solid Cu(C9H27Si4)(C5H8N2) (C9H27Si4 has SMILES C[Si](C)(C)[Si-]([Si](C)(C)C)[Si](C)(C)C, C5H8N2 has SMILES Cn1[c-][n+](C)cc1), molecular crystal, SG C2/c, 4 f.u./primitive cell; rev-vdW-DF2; ⟨Cu–C⟩: 1.916 angstrom; ⟨Cu–Si⟩: 2.265 angstrom; intermolecular d_min(C···H): 2.74 angstrom; intermolecular d_min(N···H): 2.63 angstrom; closest intermolecular H···H contact: 2.27 angstrom; intermolecular d_min(Cu···C): 3.73 angstrom
solid Cu2(C9H18N2)2(OtBu)2 (C9H18N2 has SMILES CC(C)N1[C-]=[N+](C(C)C)CC1), molecular crystal, SG P21/c, 2 f.u./primitive cell; rev-vdW-DF2; ⟨Cu–C⟩: 1.841 angstrom; ⟨Cu–O⟩: 1.977 angstrom; closest intermolecular H···H contact: 2.18 angstrom; intermolecular d_min(C···H): 2.86 angstrom; intermolecular d_min(O···H): 2.65 angstrom; intermolecular d_min(Cu···C): 4.13 angstrom
solid Cu(C13H25N2)(C8H18Si2) (C13H25N2 has SMILES CC(=CC(C)=NCC(C)C)[N-]CC(C)C, C8H18Si2 has SMILES C[Si](C)(C)C#C[Si](C)(C)C), molecular crystal, SG P-1, 2 f.u./primitive cell; rev-vdW-DF2; ⟨Cu–C⟩: 1.969 angstrom; ⟨Cu–N⟩: 1.945 angstrom; intermolecular d_min(C···H): 2.70 angstrom; closest intermolecular H···H contact: 2.23 angstrom; intermolecular d_min(N···H): 2.80 angstrom; intermolecular d_min(Cu···C): 3.52 angstrom